First-principles data

ordered Ba$_{0.5}$Sr$_{0.5}$LaF$_5$ [C2, No. 5]
functional: r²SCAN
remark: doubtful: the cell and its end members may not have kept one structure
energy of mixing ΔE$_{mix}$ (reference states: BaLaF$_5$ and SrLaF$_5$, both in space group C2/c): 2.587 meV atom⁻¹